Computed values

When Sr vacancy in Sr3Ga2O6 (I4/mmm) (site 4e at 0 0 0.18) is calculated with r2SCAN with HSE06 band edges (remark: further charges may be stable), the emission width at 300 K (electron capture at charge -1) is 0.56 eV.
When N<sub>Ge</sub> in MgGeN<sub>2</sub> (magnesium germanium nitride) (I-42d, no. 122) is calculated with r2SCAN with HSE06 band edges, the emission width at 300 K (hole capture at charge 0) is 0.52 eV.
When F<sub>O</sub> in t-lanthanum vanadate is calculated with r2SCAN with HSE06 band edges, the emission width at 300 K (hole capture at charge 0) is 0.75 eV.
We ran r2SCAN with HSE06 band edges on O vacancy in ZrSiO4 (I41/amd) (remark: further charges may be stable) and found that its emission width at 300 K (electron capture at charge +1) is 0.73 eV.